Compound  Space group  Functional  Remark  Energy of mixing from YSc2InN and YSc2InP in the P4/mmm structure [meV/atom]
In₂Sc₄Y₂PN  I4/mmm, #139  DFT (LDA)  doubtful: the cell and its end members may not have kept one structure  -7.521